When TlGaSeTe [Fmmm] is calculated with PET-OMAD-S (machine-learned potential), the bulk elastic modulus is 27 GPa.
We ran HSE06@PBE on ZrSi2O6 [No. 21] (-2% [100] uniaxial strain) and found that its calculated Eg (direct) is 6.889 eV.
We ran LAK on Ta2Si3C4Ge [No. 156] (remark: doubtful: it includes the strain energy of another functional's geometry) and found that its formation energy is 0.02 eV/atom.
We ran revPBE+D3(BJ) on InAlO3 [No. 155] and found that its bulk elastic modulus is 191 GPa.
We ran rSCAN on W3ZrS4Se4 [No. 187] (ε_biax = +2.4% in the (0001) plane) and found that its DOS within ~0.4 eV of EF is 0.139 states/eV per atom.
When hercynite (ferrous aluminate) (ε_biax = +0.75% in the (001) plane) is calculated with GGA-PBEsol, the theoretical density is 4.275 g/cm3, the mean nearest-neighbor separation is 1.923 angstrom, the min. Fe–1NN distance is 1.971 angstrom, the first-shell Fe bond distance (max.) is 1.971 angstrom and the out-of-plane strain normal to (001) is -0.925 %. When unstrained FeAl2O4 (cubic, Fd-3m) is measured, the density is 4.35 g/cm³ (theoretical density).
When CSi7 [No. 38] (-0.5% [010] uniaxial strain) is calculated with GGA-PBEsol, the a is 3.636 angstrom, the lattice parameter b is 7.328 angstrom, the lattice constant c is 10.39 angstrom, the theoretical density is 2.502 g/cm3, the mean nearest-neighbor separation is 2.138 angstrom and the min. C–1NN distance is 1.984 angstrom.
When Cd2SSe [Cm] (Cm order with 50% unlike pairs) is calculated with PET-OMAD-S (machine-learned potential), the energy difference ΔE with respect to the Cm arrangement having 44% dissimilar-atom pairs is -0.884 meV atom⁻¹.
We ran PBE+D3(BJ) on MgCdZnO3 [No. 156] (ε_biax = +2% in the (11-20) plane) and found that its electron effective mass is 0.20 m0.
When HgRuP2 [R3m] (at 6 GPa) is calculated with r²SCAN, the volume change is -5.247 %.
When CrFeHfGe2 [Pbcm] is calculated with GGA-PBE, the cell volume per atom is 14.4 Å3/atom.
When ScSb2FeO6 [No. 160] is calculated with WC, the highest spin moment of any atom is 3.918 Bohr magnetons.